Computed values

* Fe2Co2Ga (R-3m): PBEsol+DMFT maximum long-time d-shell magnetic moment in the paramagnetic phase 2.133 Bohr magnetons, maximum equal-time d-shell moment 2.502 Bohr magnetons
* ScCr2AlO6 (R3): PBEsol+DMFT maximum long-time d-shell magnetic moment in the paramagnetic phase 2.915 Bohr magnetons, maximum equal-time d-shell moment 3.060 Bohr magnetons
* Ba4CuAgSb2O8 (I4/mmm): PBEsol+DMFT maximum long-time d-shell magnetic moment in the paramagnetic phase 0.010 Bohr magnetons, maximum equal-time d-shell moment 0.357 Bohr magnetons, mass enhancement factor 1.000
* Mn6Te5S (R32): PBEsol+DMFT (remark: not the ground state) maximum long-time d-shell magnetic moment in the paramagnetic phase 3.587 Bohr magnetons, maximum equal-time d-shell moment 3.725 Bohr magnetons
* NbMoTe4 (P-3m1), (0001) biaxial strain, ε = -1%: PBEsol+DMFT maximum long-time d-shell magnetic moment in the paramagnetic phase 0.290 Bohr magnetons, maximum equal-time d-shell moment 1.792 Bohr magnetons, mass enhancement factor 1.160
* NbTaGe (I4/mmm): PBEsol+DMFT maximum long-time d-shell magnetic moment in the paramagnetic phase 0.091 Bohr magnetons, maximum equal-time d-shell moment 1.744 Bohr magnetons, mass enhancement factor 1.090
* ordered Ni2Si0.5Ge0.5 (Pmn21): PBEsol+DMFT maximum long-time d-shell magnetic moment in the paramagnetic phase 0.039 Bohr magnetons, maximum equal-time d-shell moment 0.975 Bohr magnetons, mass enhancement factor 1.249
* NbPt7 (Fm-3m): PBEsol+DMFT maximum long-time d-shell magnetic moment in the paramagnetic phase 0.090 Bohr magnetons, maximum equal-time d-shell moment 1.711 Bohr magnetons, mass enhancement factor 1.012
* La2FeHgO6 (R-3): PBEsol+DMFT maximum long-time d-shell magnetic moment in the paramagnetic phase 3.869 Bohr magnetons, maximum equal-time d-shell moment 4.014 Bohr magnetons
* Sr2Mo2CP2 (C2/m), at the lattice parameters of Sr2Mn2CP2: PBEsol+DMFT maximum long-time d-shell magnetic moment in the paramagnetic phase 0.222 Bohr magnetons, maximum equal-time d-shell moment 1.732 Bohr magnetons, mass enhancement factor 1.183
* ZnPt4Ni2Pd2 (Imm2): PBEsol+DMFT maximum long-time d-shell magnetic moment in the paramagnetic phase 0.424 Bohr magnetons, maximum equal-time d-shell moment 1.049 Bohr magnetons, mass enhancement factor 1.562
* ordered MnRu2Sb0.25As0.75 (Pm-3m): PBEsol+DMFT maximum long-time d-shell magnetic moment in the paramagnetic phase 3.577 Bohr magnetons, maximum equal-time d-shell moment 3.728 Bohr magnetons
* Co6PtGe4 (P3m1): PBEsol+DMFT maximum long-time d-shell magnetic moment in the paramagnetic phase 0.924 Bohr magnetons, maximum equal-time d-shell moment 1.629 Bohr magnetons, mass enhancement factor 1.824
* rhombohedral V2O3, under uniaxial strain of +3% in the [11-20] direction: PBEsol+DMFT maximum long-time d-shell magnetic moment in the paramagnetic phase 1.675 Bohr magnetons, maximum equal-time d-shell moment 2.074 Bohr magnetons, mass enhancement factor 5.008
* AuRhS2 (P2/c): PBEsol+DMFT maximum long-time d-shell magnetic moment in the paramagnetic phase 0.018 Bohr magnetons, maximum equal-time d-shell moment 1.160 Bohr magnetons
* 2H-CuAlO2 (P63/mmc), (10-10) biaxial strain, ε = +1%: PBEsol+DMFT maximum long-time d-shell magnetic moment in the paramagnetic phase 0.006 Bohr magnetons, maximum equal-time d-shell moment 0.357 Bohr magnetons
* VCrPt6 (P4/mmm), (001) biaxial strain, ε = +0.75%: PBEsol+DMFT maximum long-time d-shell magnetic moment in the paramagnetic phase 3.936 Bohr magnetons, maximum equal-time d-shell moment 4.089 Bohr magnetons
* LuNiPb (P63mc): PBEsol+DMFT maximum long-time d-shell magnetic moment in the paramagnetic phase 0.135 Bohr magnetons, maximum equal-time d-shell moment 0.997 Bohr magnetons, mass enhancement factor 1.293
* LiScRhPt (F-43m): PBEsol+DMFT maximum long-time d-shell magnetic moment in the paramagnetic phase 0.032 Bohr magnetons, maximum equal-time d-shell moment 1.114 Bohr magnetons, mass enhancement factor 1.039
* FeIr6Cu (P4/mmm): PBEsol+DMFT maximum long-time d-shell magnetic moment in the paramagnetic phase 0.826 Bohr magnetons, maximum equal-time d-shell moment 2.018 Bohr magnetons, mass enhancement factor 1.185
* TaWCo3Cu (R3m): PBEsol+DMFT (remark: doubtful: the result may owe much to the strain of another method's geometry) maximum long-time d-shell magnetic moment in the paramagnetic phase 0.456 Bohr magnetons, mass enhancement factor 1.504
* RuInO4 (P21/c): PBEsol+DMFT maximum long-time d-shell magnetic moment in the paramagnetic phase 2.279 Bohr magnetons, maximum equal-time d-shell moment 2.622 Bohr magnetons
* Cr3Co13 (Amm2): PBEsol+DMFT maximum long-time d-shell magnetic moment in the paramagnetic phase 0.644 Bohr magnetons, maximum equal-time d-shell moment 2.089 Bohr magnetons, mass enhancement factor 1.724
* PdF2 (Pa-3): PBEsol+DMFT maximum long-time d-shell magnetic moment in the paramagnetic phase 1.854 Bohr magnetons, maximum equal-time d-shell moment 1.893 Bohr magnetons